{"formula": "TiC", "sg": "Fm-3m", "case": "O trapped at a vacancy of Ti", "xc": "r²SCAN+rVV10 on rescaled r²SCAN geometries", "remark": "not checked against measurements; the lone vacancy reconstructs, with host C displaced off the lattice sites", "common logarithm of the vacancy content per matrix atom that puts half of the O in O–vacancy complexes at 100 °C": -55.0, "common logarithm of the vacancy content per matrix atom that puts half of the O in O–vacancy complexes at 400 °C": -30.3, "common logarithm of the vacancy content per matrix atom that puts half of the O in O–vacancy complexes at 800 °C": -18.9}